Computed values

r2SCAN+rVV10 predicts that the etch step (*N)2(*NH)Ge(NH2) + HCl(g) → (*N)2(*NH)GeCl + NH3(g) (HCl replacing NH2; Ge in place of the reacting Si atom) on (0001) surface of β-Si₃N₄ terminated by NH₂ (6.0 nm⁻²) and NH (6.0 nm⁻²) (1.50 nm² surface cell) has a length of the new Ge-Cl bond in the product of 2.20 Å.
DFT (r2SCAN) predicts that Ru at the Σ5 (310)[001] symmetric tilt grain boundary in fcc Ir (substituting for Ir 2.9 Å from the boundary plane, one solute atom per 0.94 nm²) (remark: this method missed its lab check) has a segregation energy from a substitutional site in bulk Ir (negative if bound) of 0.02 eV.
hybrid DFT (HSE06) predicts that a single O atom adsorbed on free-standing pentagonal PdSe₂ monolayer (remark: not checked against measurements) has a binding energy of the free neutral atom to the sheet (positive if bound) of 2.77 eV.
RPBE gives nickel monosilicide (NiSi) [Pnma, orthorhombic] (MnP prototype, lattice parameters b < a < c, [001] compression with the remaining stresses relaxed to zero) (remark: not well converged with the k-mesh, so an early peak may not be real) a true compressive stress (at 0.8% compressive strain) of 0.97 GPa, a true compressive stress (at 2% compressive strain) of 2.47 GPa, a true compressive stress (at 4% compressive strain) of 4.67 GPa, a true compressive stress (at 6% compressive strain) of 6.90 GPa, a true compressive stress (at 8% compressive strain) of 8.20 GPa and a true compressive stress (at 9% compressive strain) of 8.23 GPa.